{"compound": "Ba2AuO2Br", "space_group": "R-3m", "method": "DD-RSH-CAM", "calculated direct band gap [eV]": 5.010}
{"compound": "GaIn6N7", "space_group": "R3", "system": "+1.2% uniaxial strain along [1-100]", "method": "hybrid DFT (HSE06)", "calculated direct band gap [eV]": 0.687}
{"compound": "Zn6MgTe7", "space_group": "R3m", "system": "+1.5% biaxial strain in the (11-20) plane", "method": "DFT (r2SCAN)", "calculated direct band gap [eV]": 1.627}
{"compound": "La4Ba3O9", "space_group": "R3", "method": "DFT-PBEsol", "calculated direct band gap [eV]": 2.906}
{"compound": "SrGa2O4", "space_group": "Pnma", "system": "on the lattice of CaGa2O4", "method": "evGW0@r2SCAN", "calculated direct band gap [eV]": 5.761}
{"compound": "ordered Mg0.75Cd0.25F2", "space_group": "Cmmm", "system": "+3% biaxial strain in the (100) plane, other dimensions held", "method": "HSE06@PBE", "calculated direct band gap [eV]": 7.308}
{"compound": "ZrIn2I6", "space_group": "P-31m", "system": "at 3 GPa", "method": "HSEsol", "calculated direct band gap [eV]": 0.700}
{"compound": "MgCd2Hg2Te5", "space_group": "Imm2", "method": "evGW0@r2SCAN", "calculated direct band gap [eV]": 1.089}
{"compound": "ZrCaSO6", "space_group": "P312", "method": "DFT (LDA)", "calculated direct band gap [eV]": 2.282}
{"compound": "SnPbS2", "space_group": "Amm2", "method": "HSE06@PBE", "calculated direct band gap [eV]": 1.274}
{"compound": "Sb8Se5STe6", "space_group": "Cm", "system": "+1.5% uniaxial strain along [100]", "method": "rev-vdW-DF2", "calculated direct band gap [eV]": 0.271}
{"compound": "C12H10P2Te2", "space_group": "P1", "system": "at 2 GPa", "method": "HSE06+D3(BJ)", "calculated direct band gap [eV]": 1.359}